Computed values

| compound | symmetry | functional | result |
|---|---|---|---|
| Pb$_{2}$S$_{3}$Se$_{3}$Sn$_{4}$ | No. 10 | r2SCAN meta-GGA | formation energy from the elements -0.49 eV per atom |
| Mn-Pd-Co-Ni compound MnPdCoNi$_{5}$ | No. 38 | PET-OMat-S (machine-learned potential) | mean atomic volume 11.7 Å³/atom |